DFT results

regular Si-Si bond with added H near the interface of nitrided SiO2 on Si(001), 1.2 Å into the Si from interface 1 / DFT-HSE06 (remark: one site in one model; this method missed its lab check) / energy of the +1/-1 charge transition level above the valence-band maximum of silicon: 0.83 eV
an O vacancy near the interface of HfO2/SiO2 on Si(110), 0.6 Å into the amorphous SiO2 from interface 2, the first interface of SiO2 with HfO2, at a site bonded to 2 Hf + 1 Si / DFT-r2SCAN (remark: one site in one model; a metastable level in HSE06; not converged with the cell's size; the same calculation in HSE06 missed its lab check) / energy of the +1/0 charge transition level above the valence-band maximum of silicon: 0.27 eV